Calculated properties

1. Cu (110), bare, inhibitor layer of aniline (bound by aniline → C6H6N* + ½ H2), 1.08 nm² supercell: rev-vdW-DF2//r2SCAN+rVV10 (remark: r2SCAN+rVV10 missed its lab check on layers' densities and losses) number of molecules per unit area at saturation (until sites run out or further molecules gain over 0.9 eV less than the first) 3.7 molecules per nm²
2. amorphous HfO2 with 6.7 OH per nm², inhibitor layer of hexamethyldisilazane (bound by SiMe3(NHSiMe3) + H* → SiC3H9* + SiC3H11N), 1.19 nm² cell: HSE06-D3(BJ)//r2SCAN+rVV10 (remark: r2SCAN+rVV10 missed its lab check on layers' densities and losses; one patch of a glass that a learned potential made; this layer may not form) number of molecules per unit area at saturation (until sites run out or further molecules gain over 0.5 eV less than the first) 2.5 molecules per nm²
3. a-Si3N4 with 4.3 NH2/nm² and 4.3 NH/nm², inhibitor layer of butanal (bound by butanal → C4H8O*, opening a bond of the surface), 1.16 nm² supercell: r2SCAN+rVV10 (remark: this method missed its lab check on layers' densities and losses; one more molecule would fit; one patch of a glass that a learned potential made; the slab has a lower form; this layer may not form) number of molecules per unit area at saturation (until sites run out or further molecules gain over 0.5 eV less than the first) 0.9 molecules per nm²
4. bare TiN(100), inhibitor layer of butyl(dimethylamino)dimethylsilane (bound by SiMe2(nBu)(NMe2) → SiC8H20N* + ½ H2), 1.78 nm² cell: rev-vdW-DF2//r2SCAN+rVV10 (remark: r2SCAN+rVV10 missed its lab check on layers' densities and losses; this layer may not form) number of molecules per unit area at saturation (until sites run out or further molecules gain over 0.5 eV less than the first) 1.7 molecules per nm²
5. (2×1)-reconstructed Si(100) with each dimer capped by one OH and one H (OH groups all on the same side of the row), inhibitor layer of aniline (bound by aniline → C6H6N* + H*, opening a bond of the surface), 1.18 nm² supercell: HSE06-D3(BJ)//r2SCAN+rVV10 (remark: r2SCAN+rVV10 missed its lab check on layers' densities and losses; this layer may not form) number of molecules per unit area at saturation (until sites run out or further molecules gain over 0.5 eV less than the first) 2.5 molecules per nm²
6. amorphous RuO2 film on Ru(0001) bearing 3.8 OH/nm² (model of the native oxide on Ru), inhibitor layer of butanethiol (bound by BuSH + OH* → C4H9S* + H2O), 1.57 nm² supercell: r2SCAN+rVV10 (remark: this method missed its lab check on layers' densities and losses; its electronic state is in doubt; one patch of a glass that a learned potential made; sensitive to the site) number of molecules per unit area at saturation (until sites run out or further molecules gain over 1.0 eV less than the first) 3.8 molecules per nm²
7. W (110), bare, inhibitor layer of 1,3-diisopropylimidazol-2-ylidene (bound by IiPr → C9H15N2* + ½ H2), 1.48 nm² supercell: rev-vdW-DF2//r2SCAN+rVV10 (remark: r2SCAN+rVV10 missed its lab check on layers' densities and losses) number of molecules per unit area at saturation (until sites run out or further molecules gain over 2.0 eV less than the first) 1.3 molecules per nm²
8. bare Mo(110), inhibitor layer of 1,2,4-triazole (bound by triazole → C2H3N3*), 1.54 nm² cell: r2SCAN+rVV10 (remark: this method missed its lab check on layers' densities and losses) number of molecules per unit area at saturation (until sites run out or further molecules gain over 2.0 eV less than the first) 2.6 molecules per nm²
9. Ru (0001), bare, inhibitor layer of 2,2,6,6-tetramethyl-3,5-heptanedione (enol) (bound by Hthd → C11H19O2* + ½ H2), 1.57 nm² supercell: RPBE//r2SCAN+rVV10 (remark: r2SCAN+rVV10 missed its lab check on layers' densities and losses) number of molecules per unit area at saturation (until sites run out or further molecules gain over 2.0 eV less than the first) 1.3 molecules per nm²
10. a-Al2O3 with a surface OH coverage of 7.2 per nm², inhibitor layer of 1,3-dimethylimidazol-2-ylidene (bound by IMe → IMe*), 1.11 nm² supercell: r2SCAN+rVV10 (remark: this method missed its lab check on layers' densities and losses; one more molecule would fit; one patch of a glass that a learned potential made; the slab has a lower form) number of molecules per unit area at saturation (until sites run out or further molecules gain over 0.5 eV less than the first) 0.9 molecules per nm²
11. a-SiO2 with a surface OH coverage of 4.1 per nm², inhibitor layer of 1,2,4-triazole (bound by triazole + OH* → C2H2N3* + H2O), 1.45 nm² supercell: ωB97M-V//r2SCAN+rVV10 (remark: r2SCAN+rVV10 missed its lab check on layers' densities and losses; one patch of a glass that a learned potential made; the full layer is unfavourable at 200 °C and 100 Pa; the slab has a lower form; this layer may not form) number of molecules per unit area at saturation (until sites run out or further molecules gain over 0.7 eV less than the first) 3.4 molecules per nm²
12. amorphous MoO3 with 4.1 OH per nm² (a model of molybdenum's native oxide), inhibitor layer of ethanol (bound by EtOH + OH* → C2H5O* + H2O), 1.46 nm² cell: r2SCAN+rVV10 (remark: this method missed its lab check on layers' densities and losses; one patch of a glass that a learned potential made) number of molecules per unit area at saturation (until sites run out or further molecules gain over 0.6 eV less than the first) 3.4 molecules per nm²
13. a-TiO2 with a surface OH coverage of 4.1 per nm², inhibitor layer of 3-hexyne (bound by hexyne + H* → C6H11*), 1.46 nm² supercell: rev-vdW-DF2//r2SCAN+rVV10 (remark: r2SCAN+rVV10 missed its lab check on layers' densities and losses; one patch of a glass that a learned potential made; sensitive to the site) number of molecules per unit area at saturation (until sites run out or further molecules gain over 0.7 eV less than the first) 2.7 molecules per nm²
14. amorphous Ta2O5 with 4.7 OH per nm², inhibitor layer of (dimethylamino)trimethylsilane (bound by SiMe3(NMe2) + H* → SiC3H9* + C2H7N), 1.27 nm² cell: optB88-vdW//r2SCAN+rVV10 (remark: r2SCAN+rVV10 missed its lab check on layers' densities and losses; one patch of a glass that a learned potential made; the slab has a lower form) number of molecules per unit area at saturation (until sites run out or further molecules gain over 0.9 eV less than the first) 3.9 molecules per nm²